Calculated properties

* orthorhombic CoGeTe (Pbca): r2SCAN meta-GGA Co 3d electron count per atom (filled states) 8.0, occupied Co 3d band centre relative to the VBM -1.58 eV, Ge 4s electron count per atom (filled states) 1.6, occupied Ge 4s band centre relative to the VBM -8.13 eV, Ge 4p electron count per atom (filled states) 2.6, occupied Ge 4p band centre relative to the VBM -3.28 eV